Crystal  Theory  Remark  Energy of reaction with all species adsorbed separately [eV]
the reaction CHNC* → HCN* + C* on Mo(111)  RPBE//rev-vdW-DF2  not checked against measurements  -0.36
the reaction Ru(PF2)2(PF3)2* → Ru(PF2)2(PF3)* + PF3* on Ru(0001)  rev-vdW-DF2  this method puts whole depositions too far uphill; a ligand is bound by another atom than usual  -0.35